DFT results

We ran r²SCAN on the (100) surface of CoFeSn4 in I422 (thickness t = 12.6 Å) and found that its density of states within about 0.2 eV of the Fermi level is 0.497 states/eV per atom, its spin polarisation near the Fermi level is -27.13 % and its largest spin moment on one atom is 2.717 μB.